First-principles data

At the PET-OMat-S (machine-learned potential) level, SnCoLa3 in Pm-3m, #221 shows a formation energy of -0.44 eV/atom.

At the TPSS level, Sn2GeSi5 in P3m1, #156 shows a volume of 24.3 Å³/atom.

At the BEEF-vdW level, RhBa2 in P6_3mc, #186 shows a volume of 44.5 Å³/atom.

At the LDA level, YCuAs in P-6m2 shows a density of states within about 0.2 eV of the Fermi level of 0.482 states/eV per atom and a mean Fermi velocity of 4.627 10⁵ m/s.